Formula & Symmetry & Theory & Surface energy [J/m²] \\
\hline
BIT(001) slab & Aea2 & r²SCAN & 0.8 \\